First-principles data

Calculations on CuPt-ordered InAlP2(11-20) (8.1 Å film) with PBE yield a surface energy of 0.67 J/m2. Calculations on FeSi-type osmium monosilicide(001) (P2_13) (7.1 Å film) with PET-MAD-S 1.6 (machine-learned potential) yield a surface energy of 3.00 J/m2. Calculations on the (110) face of Ru-Al compound RuAl2 (I4/mmm) (8.8 Å film) with PET-MAD-S 1.6 (machine-learned potential) yield a surface energy of 1.91 J/m2. Calculations on the (010) face of V-W compound VW3 (Cmmm) (4.4 Å film) with WC (remark: doubtful: it includes the strain energy of another functional's geometry) yield a surface energy of 3.36 J/m2.